Simulation summary

At the r2SCAN+rVV10 level, t-phase ZrO₂ (space group P42/nmc) with 3.12 cation% Sn (stress-free, one quasi-random Zr31SnO64 cell) (remark: not checked against measurements) shows a Hill bulk modulus of 189 GPa and a Hill shear modulus of 74 GPa.

According to LAK on r2SCAN geometries, an O atom (bonded to 3 Ga; 3.55 Å from the defect) at an O vacancy holding two H (charge +2; as one H on metal and a hydroxyl; the missing O was bonded to 3 Ga; nearest metals Ga at 1.8 Å, Ga at 1.9 Å, Ga at 2.4 Å, Ga at 3.1 Å and Ga at 3.5 Å) in amorphous Ga2O3 (remark: such values missed their lab check; a learned potential made the glass; the sign means little, as η is near 1) has a quadrupole coupling C_Q of ¹⁷O of 2.83 MHz.

At the r2SCAN with HSE06 band edges + a polaron self-interaction correction level, Mg on Zr's site in HfZrO4 (P-1) (an ordered alloy) (remark: a charge may not be stable; the host's gap may be too narrow; the carriers probably lie mostly on the host's atoms) shows a transition level above valence band (-1/-2) of 1.33 eV and a transition level below conduction band (-1/-2) of 4.05 eV.

At the HSE06 on r2SCAN+rVV10 geometries level, wurtzite AlN with Sc on 16.7% of the cation sites ((0001) film at -2% biaxial strain, one quasi-random Al40Sc8N48 cell, lowest unconstrained path found for polarization reversal in 48 formula units) shows a calculated band gap (at the transition state) of 4.75 eV.

At the scalar-relativistic LDA level, the boron–chlorine neutral-atom pair in isolation (lowest electronic state found, relative to the separate atoms) (remark: not checked against measurements) shows an interaction energy (0.07 Å apart) of 10964.3 eV, an interaction energy (0.1 Å apart) of 6503.8 eV, an interaction energy (0.125 Å apart) of 4579.3 eV, an interaction energy (0.15 Å apart) of 3396.3 eV, an interaction energy (0.2 Å apart) of 2069.0 eV and an interaction energy (0.25 Å apart) of 1354.9 eV.

At the HSE06 level, Tc on Hf's site in monoclinic HfO2 (P21/c) (in its lowest form at each charge) (remark: the supercell may bias an open shell's anisotropy; not checked against measurements) shows a lowest principal value of the elastic dipole (positive if it expands the crystal) (charge 0) of -8.9 eV, a middle principal value of the elastic dipole (positive if it expands the crystal) (charge 0) of -1.8 eV and a highest principal value of the elastic dipole (positive if it expands the crystal) (charge 0) of 2.6 eV.

At the ωB97M-V/SMD//B3LYP-D4 level, the breaking of the Ge-O bond in a cluster model of GeO₂, GeF₃-OGe(OH)₃, by aqueous H₂O₂ along a pathway that preserves the latter's O-O bond (3 further explicit waters, etchant at 1 mol/L, associative path) (remark: this method missed its lab check) shows a Gibbs energy of the reactant complex relative to the separated reactants (25 °C) of 26.6 kJ/mol, a Gibbs energy of the first intermediate relative to the separated reactants (adduct, 25 °C) of -4.7 kJ/mol, a Gibbs energy of the second intermediate relative to the separated reactants (adduct, 25 °C) of -8.8 kJ/mol, a Gibbs energy of the third transition state relative to the separated reactants (Ge-O forms, 25 °C) of -2.0 kJ/mol, a Gibbs energy of the third intermediate relative to the separated reactants (adduct, 25 °C) of -16.4 kJ/mol and a Gibbs energy of the fourth intermediate relative to the separated reactants (adduct, 25 °C) of -36.6 kJ/mol.

At the HSE06-D3(BJ)//r2SCAN+rVV10 with a ωB97M-V cluster correction level, the reaction F* + H* → HF(g) (recombinative desorption) at the two atoms of one dimer (Si-F and Ge-H) on silicon (001)-2x1 passivated with hydrogen except at the sites involved (2.36 nm² cell) (remark: r2SCAN+rVV10 missed its lab check on barriers) shows an activation barrier of 2.64 eV, a reverse barrier (from the adsorbed products) of 0.09 eV and an overall barrier (largest rise from any state to a later one, desorption included) of 2.90 eV.

According to transition-state theory on ωB97M-V//r2SCAN+rVV10, the reaction O-H* + SiMe2(NMe2)2 → O-SiMe2(NMe2)* + HNMe2 (SiMe2(NMe2)2 = bis(dimethylamino)dimethylsilane) on β-Si₃N₄(0001) surface terminated with 6.0 OH nm⁻² and 6.0 NH nm⁻² (1.50 nm² cell, gas at 10 Pa) (remark: r2SCAN+rVV10 missed its lab check on sticking probabilities; a lower path may exist; the slab has a lower form) has a log10 of the net rate per site in s⁻¹, ignoring competing reactions (150 °C) of -1.0, a log10 of the net rate per site in s⁻¹, ignoring competing reactions (250 °C) of -1.4, a log10 of the net rate per site in s⁻¹, ignoring competing reactions (350 °C) of -1.6 and a log10 of the net rate per site in s⁻¹, ignoring competing reactions (450 °C) of -1.7.

According to optB88-vdW//rev-vdW-DF2, the reaction HCOO* → CO2* + H* on Mo(321) (remark: not checked against measurements) has a reaction energy (each species adsorbed separately) of -0.34 eV.

At the HSE06 level, a nitrogen substitutional on oxygen (N_O) in α-quartz germania (charge +1, spin 1, about C1 symmetry, nucleus: N with 2 Ge at 1.93 to 1.95 Å, part of the defect and with the most spin) (remark: a lower, rearranged state exists) shows a principal ¹⁴N hyperfine value (smallest in size) of -13.7 MHz, a principal ¹⁴N hyperfine value (middle in size) of 51.7 MHz, a principal ¹⁴N hyperfine value (largest in size) of 54.0 MHz and a core-polarization part of the isotropic ¹⁴N hyperfine coupling of -44.9 MHz.

According to RPBE//rev-vdW-DF2, the reaction EtCpH* → (EtCp)* + H* on Al/Ni-terminated NiAl(110) (EtCpH: 1-ethylcyclopentadiene) has an energy of the transition state relative to the gas-phase reactant of 1.04 eV.

At the HSE06 on r2SCAN geometries level, an O atom (bonded to 1 In and 2 Ga; 2.46 Å from the defect) at an O vacancy (charge 0; the missing O was bonded to 2 In and 1 Ga; nearest metals In at 1.6 Å, Ga at 1.9 Å, In at 2.0 Å, Ga at 3.2 Å and Ga at 3.2 Å) in amorphous oxide with a metal composition of In:Ga:Zn = 1:3:2 (remark: such values missed their lab check; a learned potential made the glass) shows a quadrupole coupling C_Q of ¹⁷O of 5.71 MHz.

At the ωB97X-D3(BJ) level, the transition state of the gas-phase reaction HfCl4 + HOSiH2OSiH2OH → Hf(OSiH2OSiH2OH)Cl3 + HCl (singlet path; path: direct proton transfer from the second OH; second reactant: a molecular model of a pair of neighbouring silanols; surface modeled: silica) shows a Hf-O distance (forming bond) of 2.32 Å, a Hf-O Mayer bond order (forming bond) of 0.35, a H-Cl distance (forming bond) of 1.40 Å, a H-Cl Mayer bond order (forming bond) of 0.71, a H-O distance (forming bond) of 3.66 Å and a H-O Mayer bond order (forming bond) of 0.00.

At the HSEsol level, an yttrium substitutional on indium (Y_In) in bixbyite indium(III) oxide (in its lowest form at each charge) (remark: not checked against measurements) shows a lowest principal value of the elastic dipole (positive if it expands the crystal) (charge 0) of 3.7 eV, a middle principal value of the elastic dipole (positive if it expands the crystal) (charge 0) of 5.5 eV and a highest principal value of the elastic dipole (positive if it expands the crystal) (charge 0) of 6.3 eV.

At the LDA level, AbC CbA-stacked bilayer HfS₂ with antiparallel layer orientation (under a vertical pressure of 1 GPa, sites lettered from the bottom, anions in capitals) (remark: not checked against measurements) shows an energy (enthalpy) relative to AbC AcB stacking of 78.52 meV per unit cell and an interlayer spacing between the facing atomic planes of 3.219 Å.

According to LAK on r2SCAN geometries, an In atom (bonded to 5 O; 3.73 Å from the defect) at an O vacancy holding two H (charge 0; as two H on metals; the missing O was bonded to 1 In, 1 Ga and 1 Zn; nearest metals Ga at 1.9 Å, Zn at 2.3 Å, In at 2.5 Å, Ga at 2.8 Å and Ga at 3.1 Å) in glassy InGaZnO₄ (remark: such values missed their lab check, which had only other elements; a learned potential made the glass; includes a lasting rearrangement of the glass) has a quadrupole coupling C_Q of ¹¹⁵In of 234 MHz.

According to r2SCAN+rVV10, pseudomorphic Zn on Nb(100) has a biaxial misfit strain (positive if stretched) (against bcc (100) at the same volume per atom) of 7.9 %.

According to r2SCAN+rVV10, the reaction B-C + H2O → B-OH + H-C of one molecule with one B-C bond in amorphous SiBCN with 8 at.% H (Si₂₈B₂₄N₅₄C₈H₁₀ model) (at one 1.55 Å bond picked as typical, with the attacked B bonded to 2 N and 1 C, and the leaving C to 2 B and 2 Si at angles of 99°, 111° and 118° to the bond, at the transition state) (remark: the glass is a bond-switching model) has a Bader charge of the attacked B of 2.26 e, a Bader charge of the leaving C of -2.49 e, a Bader charge of the molecule's O of -1.33 e and a Bader charge of the transferred H of 0.38 e.

According to rev-vdW-DF2, the band of the bend of OH bonded to Si (the lower in wavenumber of 2 such; 11 modes per cell) on 4H-SiC(0001):OH (1 OH per top Si) (1.0 nm² cell) (remark: not checked against measurements; an idealized termination) has an infrared intensity (per cell, field normal to the surface) of 0.0 km/mol.

At the ωB97M-V//ωB97X-D3(BJ) level, the gas-phase dissociation OPh⁻ → Ph + O⁻ (parent molecule: phenoxyl radical) (remark: not checked against measurements) shows a dissociation energy at 0 K of 6.23 eV.

According to HSE06, polar orthorhombic (Pca21) Hf0.5Zr0.5O2 with uncompensated vacancies on 4.69% of the O sites (stress-free, one quasi-random Hf16Zr16O61 cell) (remark: not checked against measurements) has a Hill bulk modulus of 205 GPa and a Hill shear modulus of 110 GPa.

At the RPBE on r2SCAN geometries level, tungsten diffusion via vacancies in titanium diboride (TiB₂) (No. 191) (on Ti's site, paired with a vacancy of Ti) (remark: not checked against measurements; may not be converged with the cell's size) shows a solute-vacancy binding energy (positive if they attract) of 0.55 eV.

According to harmonic transition-state theory on optB88-vdW//rev-vdW-DF2, the decomposition of CH₂N* to CH₂* + N* on the Mo/N-terminated (001) surface of β-Mo₂N (remark: the same calculation in rev-vdW-DF2 missed its lab check on barriers) has a log10 of the forward rate constant in s⁻¹ (200 °C) of 0.9, a log10 of the forward rate constant in s⁻¹ (300 °C) of 3.1, a log10 of the forward rate constant in s⁻¹ (400 °C) of 4.7 and a log10 of the backward rate constant in s⁻¹ (300 °C, per site at unit coverages) of -1.2.

According to HSE06 on r2SCAN geometries, an O atom (bonded to 3 In and 1 Ga at 1.87 to 2.22 Å) in amorphous oxide with a metal composition of In:Ga:Zn = 3:1:1 (defect-free, quenched sample 3) (remark: such values missed their lab check; a learned potential made the glass; the sign means little, as η is near 1) has a quadrupole coupling C_Q of ¹⁷O of -2.38 MHz.

According to RPBE on rescaled rev-vdW-DF2 geometries, Si in place of one Ni atom in the top plane of the ferromagnetic Ni(111) surface (remark: the same calculation in rev-vdW-DF2 missed its lab check on pure metals) has a substitution energy (Si taken from solid Si, Ni returned to ferromagnetic solid Ni) of -1.71 eV and a segregation energy (from the like site 4.0 Å deep, negative if this site is favored) of -0.25 eV.

According to transition-state theory on optB88-vdW//r2SCAN+rVV10, the reaction [C4H9S]* + Ru(EtCp)(dmpd) → dmpd* + [C4H9S]Ru(EtCp) (Ru(EtCp)(dmpd) = (2,4-dimethylpentadienyl)(ethylcyclopentadienyl)ruthenium) at a full inhibitor layer of butanethiol (bound by BuSH → C4H9S* + ½ H2; 5.7 per nm²), less one molecule per cell, on bare Ru(0001) surface (1.57 nm² cell, gas at 10 Pa) (remark: not checked against measurements; a higher saddle may lie on the way; from a constrained structure, not a true saddle; with estimated vibrations) has a log10 of the rate constant of the reaction from the adsorbed state in s⁻¹ (250 °C) of -18.6.

According to RPBE, diffusion of the interstitial N in bulk θ-CuAl2 (remark: not checked against measurements) has a migration barrier of 1.49 eV.

At the r2SCAN + a Boltzmann size-effect model level, tetragonal zirconium trialuminide ((101) top surface, current in that plane and perpendicular to [010], single crystal with fully diffuse surfaces, D023 structure) (remark: not checked against measurements; its bulk resistivity comes from a calculation that missed its lab check) shows a thin-film resistivity at 295 K (5 nm thick) of 45.8 μΩ cm, a thin-film resistivity at 295 K (10 nm thick) of 31.7 μΩ cm and a thin-film resistivity at 295 K (20 nm thick) of 23.9 μΩ cm.

At the transition-state theory on ωB97M-V//r2SCAN+rVV10 level, the reaction O-H* + Ru(cymene)(chd) → O-Ru(cymene)(chd·H)* (Ru(cymene)(chd) = (1,3-cyclohexadiene)(p-cymene)ruthenium) at a full inhibitor layer of bis(dimethylamino)dimethylsilane (bound by SiMe2(NMe2)2 + H* → SiC4H12N* + C2H7N; 0.7 per nm²) on methylated amorphous SiO2 (a model of SiOCH), with 2.8 Si-CH3 and 1.4 OH per nm² (1.45 nm² cell, gas at 10 Pa) (remark: not checked against measurements; from a constrained structure, not a true saddle; one patch of a glass that a learned potential made; the slab may have a lower form; with estimated vibrations) shows a Arrhenius activation energy of the reaction from the adsorbed state (250 °C) of 2.03 eV, a log10 of the rate constant of the reaction from the adsorbed state in s⁻¹ (250 °C) of -7.7, a log10 of the reverse rate constant in s⁻¹ (250 °C) of -2.5 and a log10 of the forward rate per site in s⁻¹, ignoring the reverse reaction (250 °C) of -14.1.

At the r2SCAN-D4//ωB97X-D3(BJ) level, gaseous RhCp(CO)2 (name: dicarbonyl(cyclopentadienyl)rhodium) (remark: not checked against measurements) shows a vertical ionization energy of 7.61 eV, an adiabatic ionization energy of 7.46 eV, an adiabatic electron affinity of 0.77 eV and an anion vertical detachment energy of 1.44 eV.

According to ωB97M-V//ωB97X-D3(BJ), the gas-phase ion-pair formation e⁻ + Zn(iBu) → Zn⁺ + iBu⁻ + e⁻ (remark: not checked against measurements) has a thermochemical threshold energy at 0 K of 9.88 eV.